First-principles data

InGaZnO₄ in a low-density amorphous state at 5.53 g/cm³, O atom (bonded to 3 In and 1 Zn; 3.11 Å from the defect) at interstitial H (charge -1; as a hydroxyl; nearest metals In at 2.5 Å, In at 2.7 Å, Ga at 2.9 Å, In at 3.0 Å and Ga at 3.0 Å) | r2SCAN meta-GGA (remark: such values missed their lab check; a learned potential made the glass; it may ionize in a larger cell; metals trap two of the electrons, and in HSE06 such forms are almost never as stable as charge +1) | ¹⁷O C_Q 2.32 MHz | η (EFG) 0.40